Q: What does DFT-LDA give for TaRuN₂ (P3m1, No. 156)?
A: The density of states within about 0.2 eV of the Fermi level is 0.371 states/eV per atom and the mean Fermi velocity is 5.546 10⁵ m/s.

Q: What does r²SCAN give for Li₃SeS₂ (P4/mmm, No. 123) (at 5 GPa)?
A: The density of states within about 0.2 eV of the Fermi level is 0.257 states/eV per atom.